Computed values

1. gas-phase dissociation Hf(NMe2)(OEt) → Hf(NMe2) + OEt: CCSD(T)//ωB97X-D3(BJ) (remark: not checked against measurements; a structure keeps a stray imaginary mode) D_0 5.29 eV
2. gas-phase dissociation SbCl3(OMe2) → SbCl2(OMe2) + Cl: B2GP-PLYP-D3(BJ)//ωB97X-D3(BJ) (remark: not checked against measurements) D_0 3.38 eV
3. the gas-phase dissociation Ni(MeCp)H → NiH + MeCp: CCSD(T)//ωB97X-D3(BJ) (remark: not checked against measurements) D_0 3.11 eV
4. gas-phase dissociation Ti(iPr)Cl3 → TiCl3 + iPr: CCSD(T)//ωB97X-D3(BJ) (remark: not checked against measurements; some of this molecule's thresholds have a large triples correction) D_0 2.27 eV
5. loss of H2O from Co(CO)2(NO)(OH2) to give Co(CO)2(NO) in the gas phase: CCSD(T)//ωB97X-D3(BJ) (remark: not checked against measurements; some of this molecule's thresholds have a large triples correction) D_0 0.62 eV
6. gas-phase dissociation LaH(OEt)2 → La(OEt)2 + H: CCSD(T)//ωB97X-D3(BJ) (remark: not checked against measurements) D_0 2.76 eV
7. gas-phase dissociation Cu(acac)(NMe3) → Cu(acac) + NMe3, acac: acetylacetonato: B2GP-PLYP-D3(BJ)//ωB97X-D3(BJ) (remark: not checked against measurements) D_0 1.39 eV
8. gas-phase dissociation PtCl2(tmeda) → PtCl2 + tmeda, tmeda: tetramethylethylenediamine: ωB97M-V//ωB97X-D3(BJ) (remark: not checked against measurements) D_0 3.42 eV